First-principles data

| compound | system | functional | remark | lower transverse-mode frequency of chlorine in the rigid-lattice approximation [cm^-1] | larger of the two chlorine normal-mode frequencies transverse to the reaction path with the host immobilized [cm^-1] |
|---|---|---|---|---|---|
| transition state for diffusion of Cl into the Si-terminated C54-TiSi2(111) surface | axes a < b < c, 1.5 Cl atoms/nm², between its most stable site on the surface and that 2.15 to 4.3 Å deep | rev-vdW-DF2 | the clean surface is partly reconstructed; the saddle leads to a state with a displaced host atom | 189 | 270 |